Calculated properties

## RuH2(PF3)4 on CH3CH(CH2)CH3-covered, Al-terminated RuAl(100) (CH3CH(CH2)CH3 coverage 1.9 nm⁻²), 1.61 nm² cell
r²SCAN+rVV10//rev-vdW-DF2 results
remark: the same calculation in rev-vdW-DF2 missed its lab check on clean surfaces; an adsorbed state may be short-lived
Ead (negative = bound): -0.96 eV

## water attack on cluster-modeled AlN (Al(OH)2(H2O)-NHAl(OH)2(H2O)) with Al-N bond rupture in aqueous solution, 3 further explicit waters, in pure water, hydrolysis
r²SCAN-D4/SMD//B3LYP-D4 results
remark: this method missed its lab check; includes the metal's uptake of water; the metal may hold too few waters; forms with a further bridge, which can be much lower, were left out
ΔG(separated reactants → TS) at 25 °C for Al–N rupture: 32.9 kJ mol⁻¹
free energy of the product complex with respect to the isolated reactants at 25 °C: -65.2 kJ mol⁻¹